Calculated properties

| Compound | Space group | Case | Method | Result |
|---|---|---|---|---|
| Mg2Pd2Al | Immm | +1.5% uniaxial strain along [001] | DFT (r2SCAN) | softest optical mode frequency at q = 0 (negative if unstable) 84.17 cm⁻¹ |
| Li2GeMoN4 | I-4 | +1% biaxial strain in the (001) plane | hybrid DFT (HSE06) | calculated bandgap 2.83 eV |